First-principles data

1. amorphous InGaZnO4 generated with a cooling rate of 270 K/ps, Zn atom (bonded to 4 O; 3.04 Å from the defect) at an O vacancy (charge +2; the missing O was bonded to 1 Ga and 2 Zn; nearest metals Ga at 2.0 Å, Ga at 3.0 Å, Zn at 3.0 Å, Zn at 3.0 Å and Ga at 3.1 Å): r2SCAN (remark: such values missed their lab check; a learned potential made the glass; includes a lasting rearrangement of the glass) ⁶⁷Zn NMR quadrupolar coupling parameter C_Q 22.5 MHz, η (EFG) 0.29
2. amorphous In-Zn oxide (In:Zn = 1:3), Zn atom (bonded to 4 O; 1.88 Å from the defect) at an O vacancy (charge +2; the missing O was bonded to 1 In and 3 Zn; nearest metals Zn at 1.9 Å, In at 2.6 Å, Zn at 2.7 Å, Zn at 2.7 Å and Zn at 3.1 Å): HSE06 on r2SCAN geometries (remark: such values missed their lab check; a learned potential made the glass; the sign means little, as η is near 1) ⁶⁷Zn NMR quadrupolar coupling parameter C_Q -12.6 MHz
3. amorphous In-Ga-Zn oxide (In:Ga:Zn = 1:3:2), Zn atom (bonded to 4 O; 3.76 Å from the defect) at an O vacancy holding two H (charge +2; as one H on metal and a hydroxyl; the missing O was bonded to 2 Ga and 1 Zn; nearest metals Ga at 1.7 Å, Zn at 1.9 Å, Ga at 2.5 Å, Ga at 3.1 Å and In at 3.5 Å): r2SCAN (remark: such values missed their lab check; a learned potential made the glass) ⁶⁷Zn NMR quadrupolar coupling parameter C_Q 23.7 MHz, η (EFG) 0.75
4. amorphous In-Ga-Zn oxide (In:Ga:Zn = 1:1:2), Zn atom (bonded to 4 O at 1.90 to 2.12 Å), defect-free, quenched sample 3: HSE06 on r2SCAN geometries (remark: such values missed their lab check; a learned potential made the glass) ⁶⁷Zn NMR quadrupolar coupling parameter C_Q -25.1 MHz
5. amorphous 1:1:4 indium-gallium-zinc oxide, Zn atom (bonded to 4 O at 1.92 to 1.97 Å), defect-free quenched configuration #1: HSE06 on r2SCAN geometries (remark: such values missed their lab check; a learned potential made the glass) ⁶⁷Zn NMR quadrupolar coupling parameter C_Q 15.2 MHz
6. amorphous InZnO_x (In/Zn = 1/2), Zn atom (neighbours O at 1.88, 2.00 and 2.01 Å; H at 1.65 Å; nearest metal Zn at 2.70 Å; 1.65 Å from the defect) at interstitial H (charge -1; as H on metal; nearest metals Zn at 1.6 Å, In at 1.9 Å, Zn at 2.7 Å, Zn at 2.8 Å and Zn at 2.8 Å): LAK on r2SCAN geometries (remark: such values missed their lab check; a learned potential made the glass; the structure isn't a minimum in HSE06; usually not the lowest form at this charge) ⁶⁷Zn NMR quadrupolar coupling parameter C_Q -20.1 MHz, η (EFG) 0.54
7. amorphous 2:1:1 indium-gallium-zinc oxide, Zn atom (neighbours O at 1.89, 1.94, 1.97 and 2.32 Å; nearest metal Zn at 3.21 Å; 1.89 Å from the defect) at an O vacancy (charge +2; the missing O was bonded to 1 In, 1 Ga and 2 Zn; nearest metals Zn at 1.9 Å, In at 2.4 Å, Zn at 2.8 Å, Ga at 2.8 Å and Ga at 3.6 Å): HSE06 on r2SCAN geometries (remark: such values missed their lab check; a learned potential made the glass; includes a lasting rearrangement of the glass) ⁶⁷Zn NMR quadrupolar coupling parameter C_Q 33.4 MHz, η (EFG) 0.36
8. amorphous GaZnO_x (Ga/Zn = 1/5), Zn atom (bonded to 4 O at 1.94 to 2.19 Å), defect-free quenched configuration #1: r2SCAN with semicore states (remark: such values missed their lab check; a learned potential made the glass) ⁶⁷Zn NMR quadrupolar coupling parameter C_Q 23.9 MHz